Cd2ZnSeTe2 (I-4m2, no. 119) / PET-OMat-S (machine-learned potential) / ΔH_f -0.5 eV/atom
LiMg (P-6m2, no. 187) / PET-OMAD-S (machine-learned potential) / volume 21 Å³/atom